Computed values

Task: estimate the TM result for Ba$_{2}$SrRhSe$_{6}$ in Fm-3m.
Answer: D(E) averaged from about 0.2 eV below to about 0.2 eV above E$_{F}$ 1.193 states/eV per atom, spin polarization near E$_{F}$ -29.13 % and highest spin magnetic moment among all atomic sites 0.361 μ_B

Q: What does optB88-vdW give for In$_{3}$Al$_{3}$Sb$_{2}$As$_{4}$ in P3m1?
A: The average volume per atom is 28.5 Å3/atom.